Simulation summary

HSE06-D3(BJ)//r2SCAN+rVV10 gives the reaction I* + H* → HI(g) (recombinative desorption) at two bonded surface atoms (Si-I and Ge-H) on otherwise H-terminated Si(110) (cell area 1.25 nm²) (remark: its k-points omit Γ, so the gap may be too wide; the saddle may be that of another motion) a calculated gap of the thin slab with its surface states (at the transition state) of 1.48 eV. binary-encounter-Bethe (BEB) theory on G0W0 levels//ωB97X-D3(BJ) gives gaseous InH2(OiPr) (name: dihydrido(isopropoxo)indium) (remark: this method missed its lab check) a peak total electron-impact ionization cross section of 16.0 Å². DFT (PBEsol) gives the band of the bend of OH bonded to Ga (the lower in wavenumber of 2 such; one mode per cell) at the reacting site before the step O-H* + WF6 → O-WF5* + HF on a-InGaZnO4 terminated by OH at an areal density of 6.9 nm⁻² (1.2 nm² surface cell) (remark: not checked against measurements; one small patch, and a learned potential made the glass) an infrared intensity (per cell, field normal to the surface) of 23 km/mol. HSE06 hybrid DFT predicts that substitutional Au on the Si sublattice with added H, near the interface of HfO2/SiO2 on Si0.75Ge0.25(001) with the in-plane lattice constant of Si (3.0 Å below interface 1 on the Si0.75Ge0.25 side, top SiO2/Si0.75Ge0.25(001) interface) (remark: one site in one model; shallow levels aren't counted) has a stable charge with the Fermi level at the VBM of Si0.75Ge0.25 of 0.00 e and a stable charge with the Fermi level at the CBM of Si0.75Ge0.25 of -1 e. LAK on r2SCAN geometries gives an O atom (bonded to 4 Ga; 3.60 Å from the defect) at interstitial H (charge -1; as a hydroxyl; nearest metals Ga at 2.4 Å, Ga at 2.5 Å, Ga at 2.7 Å, Ga at 3.3 Å and Ga at 3.3 Å) in amorphous Ga2O3 (remark: such values missed their lab check; a learned potential made the glass; metals trap two of the electrons; includes a lasting rearrangement of the glass) a quadrupole coupling C_Q of ¹⁷O of 3.11 MHz. DFT (PBEsol) gives randomly placed Ni atoms on Al sites in Ni3Al (space group Pm-3m) (5.8 per 100 lattice sites, or 23% of the Al sites, begun with parallel moments) a shortest distance from Al to the nearest Al of 3.47 Å, a shortest distance from Al to the nearest Ni of 2.46 Å and a shortest distance from Ni to the nearest Ni of 2.43 Å. r2SCAN meta-GGA predicts that an N dangling bond (backed by two Si) near the interface of SiO2 on Si3N4 (model 2) (2.9 Å into the amorphous Si3N4 from interface 2) (remark: one site in one model; the glass itself may hold the carrier; the same calculation in HSE06 missed its lab check) has a transition level above valence band of amorphous Si3N4 (0/-1) of 0.47 eV. r2SCAN meta-GGA predicts that In at an Ti site in a-Ti42C17N41 (site-averaged) (remark: not checked against measurements; a learned potential made the glass; some hops differ from the host atom's; sites were chosen for an easy hop of the host's atom) has a binding energy to a neighbouring Ti vacancy (positive if they attract) of 0.47 eV.